Q: What does DFT (PBEsol) give for a neutral native C interstitial in YScCTe (P63mc) (32-site supercell)?
A: The mean density of states in a window of roughly ±0.4 eV centred on E_F is 0.300 states/eV per atom.

Task: estimate the r2SCAN meta-GGA result for a Mn substitutional on Ni (site 4 of 4) in Pd3Ni4 (R3m) (with 25% manganese).
Answer: mean density of states in a window of roughly ±0.4 eV centred on E_F 0.739 states/eV per atom, spin polarization near the Fermi level -55.15 %, cell spin magnetic moment 7.263 μB and maximum spin magnetic moment on a single atom 3.807 μB

Task: estimate the DFT (PBEsol) result for a neutral La vacancy in La2GaAl7 (P-4m2) (30-atom cell).
Answer: mean density of states in a window of roughly ±0.4 eV centred on E_F 0.435 states/eV per atom

Q: What does SCAN+rVV10 give for Sc2Pt4Zn3 (C2/m)?
A: The mean density of states in a window of roughly ±0.4 eV centred on E_F is 0.317 states/eV per atom.

Q: What does DFT (PBEsol) give for a Mo substitutional on vanadium in ZrNbV4 (F-43m) (1 out of 16)?
A: The mean density of states in a window of roughly ±0.4 eV centred on E_F is 1.417 states/eV per atom.

Q: What does HSE06 hybrid DFT give for a neutral vacant Sb site in Ba6GaSb2 (P31m) (27-site supercell)?
A: The mean density of states in a window of roughly ±0.4 eV centred on E_F is 0.865 states/eV per atom.

Task: estimate the SCAN+rVV10 result for a neutral vacant Co site in Fe3Co (I4/mmm) (32-site supercell).
Answer: mean density of states in a window of roughly ±0.4 eV centred on E_F 0.601 states/eV per atom, spin polarization near the Fermi level -50.31 %, cell spin magnetic moment 76.56 μB and maximum spin magnetic moment on a single atom 2.841 μB

Q: What does r2SCAN meta-GGA give for Hf substituting for Ta (14-fold site) in Ta4Mo3 (I4/mmm) (1 in 20)?
A: The mean density of states in a window of roughly ±0.4 eV centred on E_F is 0.899 states/eV per atom.

Task: estimate the DFT (PBEsol) result for TaW4Ir5 (P4/mmm).
Answer: mean density of states in a window of roughly ±0.4 eV centred on E_F 0.538 states/eV per atom

Task: estimate the r2SCAN meta-GGA result for B1 cadmium oxide.
Answer: mean density of states in a window of roughly ±0.4 eV centred on E_F 0.144 states/eV per atom

Q: What does r2SCAN meta-GGA give for a neutral vacant Sc site in Sc2IrNi3 (R-3m) (24-site supercell)?
A: The mean density of states in a window of roughly ±0.4 eV centred on E_F is 0.842 states/eV per atom.

Task: estimate the PBEsol+D3 result for Ag2Au2Sn (Cm).
Answer: mean density of states in a window of roughly ±0.4 eV centred on E_F 0.283 states/eV per atom

Q: What does DFT (PBEsol) give for Ba3Ca (C2/m)?
A: The mean density of states in a window of roughly ±0.4 eV centred on E_F is 1.746 states/eV per atom.

Q: What does r2SCAN meta-GGA give for a Bi substitutional on Sn in NbV2Sn2S10 (P-3m1) (1 out of 6)?
A: The mean density of states in a window of roughly ±0.4 eV centred on E_F is 0.448 states/eV per atom, the spin polarization near the Fermi level is 61.23 % and the maximum spin magnetic moment on a single atom is 1.339 μB.

Q: What does rSCAN give for Nb8Pd (I4/mmm)?
A: The mean density of states in a window of roughly ±0.4 eV centred on E_F is 0.897 states/eV per atom.

Task: estimate the HSE06 hybrid DFT result for Sc5SbSe4 (C2/m).
Answer: mean density of states in a window of roughly ±0.4 eV centred on E_F 0.446 states/eV per atom

Q: What does HSE06 hybrid DFT give for Y4ZnC2Bi (P-6m2)?
A: The mean density of states in a window of roughly ±0.4 eV centred on E_F is 0.515 states/eV per atom.

Task: estimate the mBEEF result for a neutral Ga-on-Ag antisite in AgGa3Al (P63mc) (40-site supercell) (remark: doubtful).
Answer: mean density of states in a window of roughly ±0.4 eV centred on E_F 0.323 states/eV per atom

Q: What does BEEF-vdW give for a Si substitutional on Ga in Sc4RuCu2Ga (R-3m) (1 out of 4)?
A: The mean density of states in a window of roughly ±0.4 eV centred on E_F is 0.640 states/eV per atom.

Q: What does r²SCAN+D3(BJ) give for a neutral Sn-on-Se antisite (site 2 of 3) in TaSn4S7Se3 (P3m1) (45-atom cell)?
A: The mean density of states in a window of roughly ±0.4 eV centred on E_F is 0.220 states/eV per atom.

Task: estimate the HSE06 hybrid DFT result for Sc3Ru2Ni (P4/mmm).
Answer: mean density of states in a window of roughly ±0.4 eV centred on E_F 0.374 states/eV per atom

Task: estimate the HSE06 hybrid DFT result for a neutral Ta-on-Cr antisite in Ta3CrAl2C2 (P3m1) (32-site supercell).
Answer: mean density of states in a window of roughly ±0.4 eV centred on E_F 0.294 states/eV per atom

Q: What does BLYP give for a Ge substitutional on Si (next to 2 Pd, 4 Pt and 2 Si) in PtPdSi2 (Pmc21) (with 12.5% germanium)?
A: The mean density of states in a window of roughly ±0.4 eV centred on E_F is 0.264 states/eV per atom.

Task: estimate the HSE06 hybrid DFT result for Hf2Zr3C2N3 (R3m) (remark: doubtful).
Answer: mean density of states in a window of roughly ±0.4 eV centred on E_F 0.172 states/eV per atom